When Li2TaSbO6 in R-3 is calculated with PET-OMAD-S (machine-learned potential), the volume per atom is 10.5 A^3/atom.
When orthorhombic PbSnSSe in Pmm2 (+4.5% shear, axes [010] and [100]) is calculated with GGA-PBE, the strain energy per atom is 2.875 meV atom⁻¹ and the shearing stress is 0.726 GPa.
We ran GGA-PBEsol on orthorhombic MoWO₆ in Amm2 ((001) biaxial strain, ε = +0.8%) and found that its length of lattice vector a is 7.451 Å, its b is 5.531 Å, its c is 5.475 Å, its mass per unit volume is 5.532 g/cm³, its average nearest-neighbor distance is 1.794 Å and its shortest Mo–neighbor distance in the first coordination shell is 1.738 Å.
Experiment gives Pt (Fm-3m) a C44 of 76.5 GPa (single crystal, 300 K), a Poisson's ratio of 0.38 (293 K), a longitudinal speed of sound of 3.96 km/s (polycrystal, 293 K), a transverse speed of sound of 1730 m/s (293 K) and a Debye temperature of 225 K (average value). We ran TPSS on face-centered cubic Pt and found that its elastic stiffness c44 is 72.61 GPa, its Hill-averaged Poisson ratio is 0.398, its isotropic aggregate VP is 4.086 km/s, its transverse wave speed cT in a polycrystalline solid is 1.685 km/s and its Debye temperature from elastic wave velocities is 228.4 K.
When anatase HfO₂ in I4₁/amd ((001) biaxial strain, ε = -0.5%) is calculated with r²SCAN, the lowest zone-center optical phonon frequency (negative if imaginary) is 121.8 cm^-1.
We ran GGA-PBEsol on orthorhombic MnFePtNi₅ in Immm and found that its volume per atom is 11.4 A^3/atom.
When tetragonal HgPbS₂ in P4/mmm is calculated with PET-MAD-S 1.6 (machine-learned potential), the bulk modulus K is 62 GPa.
We ran GGA-PBEsol on zinc-blende GaN in F4̄3m and found that its ΔE relative to the WZ phase is 5.91 meV atom⁻¹.
When cubic InN ((001) biaxial strain, ε = -1%) is calculated with PET-OMat-S (machine-learned potential), the lowest zone-center optical phonon frequency (negative if imaginary) is 436.6 cm^-1.
We ran PBE+D3(BJ) on 1T-PtSe₂ ((0001) biaxial strain, ε = +1.5%) and found that its N(E) within ~0.2 eV of EF is 0.246 states/eV per atom, its strain energy per atom is 5.286 meV atom⁻¹ and its mean in-plane normal stress in the tension-positive convention is 2.842 GPa.
We ran SevenNet-0 (machine-learned potential) on ilmenite CdSnO3 in R-3 and found that its relative total energy (Cm phase taken as zero) is -116.7 meV atom⁻¹.
When tetragonal BiSe₃ in P4/mmm (lattice parameters set to AuSe₃ values) is calculated with r2SCAN+D3(BJ), the N(E) within ~0.2 eV of EF is 0.469 states/eV per atom.